Q: What does r²SCAN+SOC give for Au2InSb in Pm, no. 6 (+0.75% [010] uniaxial strain)?
A: The D(E) averaged from about 0.2 eV below to about 0.2 eV above E_F is 0.386 states/eV per atom, the average Fermi velocity is 9.073 10⁵ m/s, the strain energy per atom is 0.227 meV per atom and the σ_uniaxial (tensile > 0) is 0.305 GPa.

Q: What does PET-MAD-S 1.6 (machine-learned potential) give for MoW2TaP4 in Pmm2, no. 25?
A: The lowest optical-branch frequency at the BZ center (negative for an imaginary mode) is 114.3 cm^-1.